Computed values

amorphous indium gallium zinc oxide with an atomic ratio of In:Ga:Zn = 1:4:1, In atom (with a share of the trapped electrons; neighbours O at 2.09, 2.14, 2.31 and 2.47 Å; nearest metal Ga at 2.91 Å; 2.96 Å from the defect) at interstitial H (charge -1; as a hydroxyl; nearest metals Ga at 2.4 Å, In at 2.4 Å, Ga at 2.5 Å, Zn at 2.6 Å and Ga at 2.7 Å) by HSE06 ΔSCF on r²SCAN geometries (remark: not checked against measurements; a learned potential made the glass; metals trap two of the electrons, and in HSE06 such forms are almost never as stable as charge +1; without the cell's charged background, about 0.2 eV higher per unit of positive charge) → In 3d BE shift vs. mean In BE of the defect-free film -0.36 eV
hydrogen-terminated Si(001)-2×1 surface, in-plane strain −1.5% (positive = tensile), neutral S atom on Si's site, 2.29 nm² surface cell by HSE06-D3(BJ)//r²SCAN+rVV10 (remark: r2SCAN+rVV10 missed its lab check; its electronic state is in doubt; the dopant has lost some of that site's bonds) → energy change on moving the atom from the ninth to the second layer -0.33 eV
wurtzite GaN (P63mc), Pd on Ga's site, charge -1, spin 1, about Cs symmetry by DD-PBE0 on HSE06 geometries → total spin-up minus spin-down population of the Ga atoms 0.06 electrons, total spin-up minus spin-down population of the N atoms 0.78 electrons, total spin-up minus spin-down population of the Pd atoms 1.17 electrons
intermediate in the gas-phase formation of YCl2I and AlClI2 from YCl3 and AlI3 via ligand exchange, S = 0, new bonds formed and old bonds not yet broken by ωB97X-D3(BJ) → separation of the aluminum and chlorine atoms between which the reaction forms a bond 2.17 angstrom, Mayer bond order of the new Al–Cl bond made by the reaction 0.94
wet etching of the Si-O bond of Si(OH)3-OAl(OH)3⁻ by OH⁻ (cluster model of a silicate of Al), 1 M etchant, 3 more waters treated explicitly, associative channel by ωB97M-V/SMD//B3LYP-D4 (remark: this method missed its lab check; the change with temperature is unreliable; continuum solvation is poor at so high a charge; the metal has fewer neighbors than in many solids, so may react far more easily than its film; the metal may hold too few waters; forms with a further bridge, which can be much lower, were left out) → log10 of the Eyring rate constant per bond (s⁻¹) at 80 °C and 1 M etchant 0.6
Ti diffusion within the Σ5 symmetric tilt grain boundary with (310) boundary plane and [001] tilt axis in fcc Rh by RPBE (remark: the same calculation in r2SCAN missed its lab check; may depend on the cell's width) → activation energy for migration of the Ti interstitial or interstitialcy along [001] 0.39 eV, activation energy for migration of the Ti interstitial or interstitialcy along [1-30] 0.44 eV
Si (Fd-3m), interstitial F at the perfect 60° dislocation, Burgers vector 1/2⟨110⟩, line along ⟨110⟩, glide plane (111), core structure: glide set, with a 5/7 ring and its core atoms paired along the line, one defect per 15.4 Å of line by r2SCAN → d_min(F–X) in bulk, X = any neighboring atom, charge state +1 1.75 angstrom, net charge on the fluorine atom from Löwdin population analysis, for the bulk defect with total charge +1 -0.41 e
amorphous indium gallium zinc oxide with an atomic ratio of In:Ga:Zn = 1:3:6, Zn atom (bonded to 4 O; 3.47 Å from the defect) at an O vacancy holding one H (charge -1; as H on metal; the missing O was bonded to 1 Ga and 3 Zn; nearest metals Zn at 1.5 Å, Ga at 1.7 Å, Zn at 2.0 Å, Zn at 2.3 Å and Ga at 3.4 Å) by HSE06 on r²SCAN geometries (remark: such values missed their lab check; a learned potential made the glass; metals trap two of the electrons, and in HSE06 such forms are almost never as stable as charge +1) → ⁶⁷Zn quadrupole coupling constant (C_Q) 16.2 MHz
amorphous indium gallium zinc oxide with an atomic ratio of In:Ga:Zn = 2:1:2, In atom (bonded to 4 O; 3.48 Å from the defect) at interstitial H (charge -1; as H on metal; nearest metals Zn at 1.6 Å, Ga at 2.9 Å, In at 3.0 Å, Zn at 3.0 Å and In at 3.5 Å) by r2SCAN (remark: such values missed their lab check, which had only other elements; a learned potential made the glass; usually not the lowest form at this charge) → ¹¹⁵In NMR quadrupolar coupling parameter C_Q 261 MHz, asymmetry parameter of the nuclear quadrupole interaction 0.45
[Sr(HSO4)(H2O)7]⁺(aq) = [Sr(SO4)(H2O)7](aq) + H⁺(aq), ligand, in any protonation state: sulfate by ωB97M-V/SMD//B3LYP-D4 with no outer waters and a literature proton hydration energy (remark: this method missed its lab check; the method's mean absolute error on like measurements is 4.1 log units) → acidity constant pK_a at 25 °C 0.3, standard Gibbs free energy change for the reaction at 25 °C 1.9 kJ mol⁻¹
ordered Hf0.5Zr0.5O2 (#7), Al–W defect pair (Al_{Hf}–W_{Hf}), polar orthorhombic phase, Hf and Zr in alternate (001) planes, charge -2, spin 3/2, about C1 symmetry, nucleus: Hf with 7 O at 2.03 to 2.27 Å, 3.41 Å from the atom with the most spin by PBEsol on HSE06 geometries (remark: hardly checked against measurements for such a metal; the isotropic part lacks core polarization) → isotropic hyperfine coupling constant of ¹⁷⁷Hf 6.50 MHz, ¹⁷⁷Hf anisotropic hyperfine parameter b (A∥ = a + 2b) 0.22 MHz
ZrO2 in the antipolar Pbca structure, dual-substituted on the cation sublattice with 3.12% Ba and 6.25% Nb, no applied stress, one SQS realization with cell contents Zr29Nb2BaO64 by LDA (remark: not checked against measurements) → shortest pseudocubic lattice parameter 4.999 angstrom, intermediate edge length of the pseudocubic cell 5.046 angstrom, longest pseudocubic axis 5.223 angstrom
amorphous indium gallium zinc oxide with an atomic ratio of In:Ga:Zn = 2:1:3, O atom (bonded to 2 In and 1 Ga at 1.84 to 2.31 Å), defect-free, melt-quenched sample 6 by r²SCAN with semicore states (remark: such values missed their lab check; a learned potential made the glass; the sign means little, as η is near 1) → ¹⁷O quadrupolar coupling constant C_Q -4.92 MHz
O/H-Ge(111) (one H atop every surface Ge, 2.4 O per nm²), reaction H2O(g) → O(surface) + H2(g), 1.25 nm² surface cell by r²SCAN+rVV10 (remark: this method missed its lab check on metals) → average ΔE of reaction over the coverage range from zero to the present coverage -0.09 eV
amorphous indium gallium zinc oxide with an atomic ratio of In:Ga:Zn = 5:1:6, Zn atom (bonded to 4 O; 3.58 Å from the defect) at interstitial H (charge +1; as a hydroxyl; nearest metals Zn at 2.4 Å, Ga at 2.5 Å, In at 2.7 Å, In at 2.7 Å and In at 3.0 Å) by r2SCAN (remark: not checked against measurements; a learned potential made the glass; includes a lasting rearrangement of the glass; without the cell's charged background, about 0.2 eV higher per unit of positive charge; with the core hole its sign may differ) → Zn 1s binding energy shift in the initial-state approximation, relative to the Zn mean in the pristine film -0.17 eV, initial-state ΔBE(Zn 1s) vs. the same atom without the defect -0.13 eV
amorphous indium gallium zinc oxide with an atomic ratio of In:Ga:Zn = 3:1:1, O atom (bonded to 1 In and 2 Ga; 2.83 Å from the defect) at an O vacancy (charge +2; the missing O was bonded to 3 In and 1 Zn; nearest metals Zn at 2.1 Å, In at 2.3 Å, In at 2.4 Å, In at 2.6 Å and Ga at 3.8 Å) by LAK on r²SCAN geometries (remark: such values missed their lab check; a learned potential made the glass) → ¹⁷O quadrupolar coupling constant C_Q 3.35 MHz
GaSb (#216), tensile axis ∥ [210], all other σij = 0 by RPBE → σ_true (tension, ε = 15%) 6.86 GPa, σ_true (tension, ε = 17.5%) 7.40 GPa, σ_true (tension, ε = 20%) 7.82 GPa, σ_true (tension, ε = 22.5%) 8.09 GPa, σ_true (tension, ε = 25%) 8.09 GPa, σ_true (tension, ε = 27.5%) 7.96 GPa
anatase TiO2, N–Y defect pair (N_{O}–Y_{Ti}), charge +1, spin 1/2, about Cs symmetry, nucleus: Ti with 5 O at 1.84 to 2.12 Å and 1 N at 1.98 Å, 1.98 Å from the atom with the most spin by r²SCAN on HSE06 geometries → ⁴⁷Ti quadrupolar coupling constant 33.2 MHz, local spin population from Voronoi analysis -0.024 electrons
amorphous In2O3, O atom (bonded to 4 In; 3.91 Å from the defect) at interstitial H (charge +1; as a hydroxyl; nearest metals In at 2.4 Å, In at 2.4 Å, In at 2.5 Å, In at 2.7 Å and In at 3.5 Å) by r2SCAN (remark: not checked against measurements; a learned potential made the glass; the structure isn't a minimum in HSE06; without the cell's charged background, about 0.2 eV higher per unit of positive charge; with the core hole its sign may differ) → O 1s binding energy shift in the initial-state approximation, relative to the O mean in the pristine film 0.27 eV, initial-state ΔBE(O 1s) vs. the same atom without the defect 0.19 eV
hafnon (HfSiO4), La–P defect pair (La_{Hf}–P_{Si}), charge +1, spin 1/2, about C2v symmetry, nucleus: O with 1 Si at 1.62 Å, 1 Hf at 2.15 Å and 1 La at 2.43 Å, with the most spin, mean of 2 alike by HSE06 → ¹⁷O HFC principal value Aii (lowest in magnitude) 15.1 MHz, principal component of A(¹⁷O) with the second-largest magnitude 15.7 MHz, ¹⁷O principal hyperfine coupling constant (largest in magnitude) -69.5 MHz, core contribution to the ¹⁷O Fermi contact term 24.1 MHz
adsorbate-free rutile-type GeO2(110), ordered monolayer of the carboxylic acid C19H38O2 (R-COOH → RCOO* + H*, R = octadecyl, H* on a surface anion), areal density 3.74 nm⁻², 2-molecule supercell by r²SCAN+rVV10 on rev-vdW-DF2 geometries (remark: not checked against measurements; sensitive to the slab's thickness) → average reaction energy per adsorbate (uncoated surface and gas as reference, negative = favourable) -3.71 eV
amorphous indium gallium zinc oxide with an atomic ratio of In:Ga:Zn = 2:1:1, Zn atom (bonded to 4 O; 3.97 Å from the defect) at an O vacancy (charge +2; the missing O was bonded to 3 In and 1 Ga; nearest metals In at 2.2 Å, In at 2.3 Å, Ga at 2.4 Å, In at 2.5 Å and In at 3.3 Å) by r2SCAN (remark: not checked against measurements; a learned potential made the glass; without the cell's charged background, about 0.2 eV higher per unit of positive charge; with the core hole its sign may differ) → Zn 1s binding energy shift in the initial-state approximation, relative to the Zn mean in the pristine film -0.56 eV, initial-state ΔBE(Zn 1s) vs. the same atom without the defect 0.09 eV
gas-phase ligand exchange Rh(Me-amd)(CO)2 + AlCl3 → RhCl(CO)2 + Al(Me-amd)Cl2, Me-amd: N,N'-dimethylacetamidinate by PBE0-D3(BJ)//ωB97X-D3(BJ) (remark: not checked against measurements) → TS enthalpy at 298 K relative to separated reactants (singlet pathway, step 1 of 2) -146.7 kJ mol⁻¹
wurtzite ZnO (P63mc), Ag on Zn's site next to N on O's site, charge -1, spin 1/2, about C3v symmetry, nucleus: O with 3 Zn at 1.92 to 1.93 Å and 1 Ag at 2.25 Å, 3.59 Å from the atom with the most spin, mean of 3 alike by HSE06 → ¹⁷O HFC principal value Aii (lowest in magnitude) -3.14 MHz, principal component of A(¹⁷O) with the second-largest magnitude -3.20 MHz, ¹⁷O principal hyperfine coupling constant (largest in magnitude) -18.5 MHz, core contribution to the ¹⁷O Fermi contact term 4.06 MHz
aqueous oxidation of the Si-Si bond of SiF3-SiH2PH2 (a cluster model of phosphorus-doped silicon) by HO2⁻, 3 additional explicit water molecules, 1 M etchant, stepwise oxidation by DLPNO-CCSD(T)/CBS//B3LYP-D4 plus ωB97M-V/SMD solvation (remark: this method missed its lab check) → ΔG‡(25 °C, largest rise from reactants or any earlier minimum) 22.5 kJ mol⁻¹, log10 of the Eyring rate constant per bond (s⁻¹) at 25 °C and 1 M etchant 8.8
amorphous MgSiO3 network, one Ne atom, site of lowest insertion energy in one supercell, nearest atom of the unperturbed glass 2.62 Å from its center, tightest contact Ne–O 2.71 Å by r²SCAN+rVV10 (remark: not checked against measurements; a learned potential made the glass) → incorporation energy relative to the isolated gas species (negative if bound) -0.05 eV, ZPE correction to the solution energy 0.03 eV
InGaZnO4 (#10), N–Zn defect pair (N_{O}–Zn_{Ga}), cation-ordered model, O sublattice site surrounded by 1 Ga + 3 In at 2.15 Å on average, spin moment 1 μB at charge +3 and 2 μB at charge +2, higher-energy local minimum at charge +2 by r2SCAN (remark: it has rearranged away from the named sites; an unsure charge correction) → ΔQ (+3/+2) 3.73 amu^½ Å, peak atomic displacement for the +3/+2 charge-state pair 0.20 angstrom
Si3N4 (amorphous, surface NH2: 4.3 nm⁻², surface NH: 4.3 nm⁻²), band of the bend of NH bonded to two Si (mixed with the antisymmetric Si-N stretch of NH bonded to two Si; the 2nd highest in wavenumber of 3 such; 3 modes per cell), cell area 1.2 nm² by rev-vdW-DF2 (remark: not checked against measurements; one small patch, and a learned potential made the glass) → integrated IR absorption intensity per cell, polarised along the surface normal 24 km/mol
pristine (-111) facet of m-HfO2, C atom (bonded to 3 H and C) of intact adsorbed BuSH, surface concentration Γ = 0.76 nm⁻² by r²SCAN ΔSCF on r²SCAN+rVV10 geometries (remark: its lab check passed, but had no case like this) → EB(C 1s) (adsorbate-free surface E_vac = 0, calibrated to one experimental line) 289.77 eV
F-43m 3C-SiC with Se impurities filling 6.25% of the C sites (N_Se = 3.0×10²¹ cm⁻³), without spin-orbit coupling, periodic arrangement of neutral dopant atoms, undoped bulk r2SCAN cell dimensions by HSE06 on r²SCAN geometries (remark: not checked against measurements) → relative band velocity at EF (doped/undoped, with the dopant-array band-folding correction) 1.06, spectral weight of the unfolded band at the Fermi surface 75 %, projection of the band onto Se atoms at the Fermi surface 5.1 %, percentage contribution of the replaced atom to the undoped band at the Fermi level 1.4 %
gas-phase addition reaction of VOCl3 with SiH2Cl2 giving V(SiH2ClO)Cl4 by r²SCAN-D4//ωB97X-D3(BJ) (remark: not checked against measurements) → molar reaction enthalpy ΔrH at T = 298 K 46.4 kJ mol⁻¹
CH2CHCH2/NiSi2(111) (Si-terminated, Si precoverage 7.8 nm⁻²), surface cell area 1.15 nm² by optB88-vdW//rev-vdW-DF2 (remark: the same calculation in rev-vdW-DF2 missed its lab check on clean surfaces; the surface itself rearranges) → formation energy w.r.t. CH4(g) + H2(g) 1.87 eV, ΔΔE_ads vs. clean surface (positive = weaker binding) -0.26 eV